Calculated properties

NaNbS₂ (P6₃/mmc, no. 194), (0001) plane strained biaxially by -2.25%
functional: revPBE
remark: without LO-TO splitting
maximum zone-center phonon frequency (no LO-TO splitting): 414 cm-1

GaSbSe₂Te, 2D form, +1.5% in-plane biaxial strain
functional: PET-MAD-S 1.6 (machine-learned potential)
remark: without LO-TO splitting
maximum zone-center phonon frequency (no LO-TO splitting): 211 cm-1

TaZr2N3 (I4/mmm)
functional: GGA-PBE
D(E) averaged from about 0.2 eV below to about 0.2 eV above EF: 0.355 states/eV per atom

Al₂NAs (P4̄m2, no. 115)
functional: PET-OMAD-S (machine-learned potential)
c44: 64.17 GPa
Hill-averaged Poisson ratio: 0.293
Vickers hardness (empirical model): 8.215 GPa
longitudinal sound speed in the polycrystalline material: 7.012 km/s
speed of sound (shear waves, polycrystal): 3.792 km/s
Debye temperature derived from elastic moduli: 503.4 K

CaMg₂Bi₂ (P3̄m1, no. 164), (0001) plane strained biaxially by +1%
functional: HSE06@PBE
calculated direct band gap: 1.022 eV

half-Heusler yttrium platinum bismuthide, under uniaxial strain of +1.6% in the [001] direction
functional: MACE-MPA-0+D3(BJ) (machine-learned potential)
volume: 24.7 Å^3/atom

zirconium germanate (ZrGeO₄) (P4̄m2, no. 115)
functional: SCAN
remark: doubtful
hole eff. mass (directional harmonic avg.): 1.543 mₑ

VNbC₂ (P6̄m2, no. 187), (0001) plane strained biaxially by -3%
functional: GGA-PBE
net magnetic moment μ: 0.14 μ_B/atom

fcc ruthenium
functional: PW91
D(E) averaged from about 0.2 eV below to about 0.2 eV above EF: 1.118 states/eV per atom
mean Fermi speed: 6.666 10⁵ m/s
shear modulus (VRH average): 186.1 GPa
VRH Young's modulus: 464.3 GPa
c11: 471.9 GPa
c12: 223.9 GPa
lab value: Ru (cph, P63/mmc): Young's modulus = 417 GPa; Ru (hcp, P63/mmc): shear modulus = 173 GPa (298 K, annealed)

BaAl₂SnO₆ (P4/mmm, no. 123)
functional: r²SCAN
D(E) averaged from about 0.2 eV below to about 0.2 eV above EF: 0.156 states/eV per atom

TaNbP₂ (Cc, no. 9)
functional: GGA-PBE
remark: doubtful: it includes the strain energy of another functional's geometry
E − E(Pc ordering): -0.114 meV atom⁻¹

MgCdZn2O4 (P3m1), +1% biaxial strain in the (11-20) plane
functional: GGA-PBEsol
lattice parameter a: 3.330 Å
cell parameter along the c axis: 10.94 Å
mass per unit volume: 5.297 g/cm³
⟨dNN⟩: 1.997 Å
d_min(Mg–first shell): 1.966 Å
longest Mg bond length in the first coordination shell: 2.003 Å